Calculated properties

formula & symmetry & case & functional & result \\
\hline
CsCuS₄ & No. 19 & at 300 K & r2SCAN+rVV10 & frequency below which heat is carried in 100 nm grains (50%) 36 cm-1; frequency below which heat is carried in 100 nm grains (90%) 94 cm-1 \\
AgCdGaTe3 & Cm & - & r²SCAN & band gap's slope at 300 K (by thermal expansion) -0.05 meV/K; band gap's zero point shift (by thermal expansion) -8 meV; band gap's shift at 300 K (by thermal expansion) -17 meV \\
LaNi₂GeAs & No. 129 & - & r²SCAN & highest phonon energy 31 meV \\
SrCuInSe₃ & No. 11 & - & r2SCAN+rVV10 & rms displacement at 298 K (In, a) 0.111 Å; rms displacement at 298 K (In, b) 0.101 Å; rms displacement at 298 K (In, c) 0.106 Å; rms displacement at 298 K (Se, a) 0.105 Å; rms displacement at 298 K (Se, b) 0.099 Å; rms displacement at 298 K (Se, c) 0.097 Å \\